Computed values

We ran PBEsol on In2Ga3AsN4 (space group P1, No. 1) and found that its mean interatomic distance between nitrogen and its 4 nearest neighbouring atoms is 2.069 angstrom. When InGaAl4P6 (space group P3m1, No. 156) is calculated with PBEsol, the CBM effective mass is 0.34 m_0. When Pd5Pt3 (space group I4/mmm, No. 139) is calculated with SCAN (remark: doubtful: it includes the strain energy of another functional's geometry), the alloy formation energy referenced to the Fm-3m phases of platinum and palladium is -42.02 meV/atom. When the In2GaAs3(100) surface (space group I-4m2, No. 119) (film 8.4 angstroms in thickness) is calculated with PBEsol, the ionization energy is 4.87 eV.